Computed values

Sc3In2GaN6 [#12] was studied in GGA-PBEsol (remark: doubtful: it includes the strain energy of another functional's geometry), where its energy of mixing ΔE_mix (reference states: ScInN2 and ScGaN2, both in space group P4/mmm) equals 3.586 meV atom⁻¹.
Within MACE-MPA-0 (machine-learned potential), Sc3InGa2N6 [C2/m] (remark: doubtful: the cell and its end members may not have kept one structure) is found to have an energy of mixing ΔE_mix (reference states: ScInN2 and ScGaN2, both in space group P4/mmm) of 0.775 meV atom⁻¹.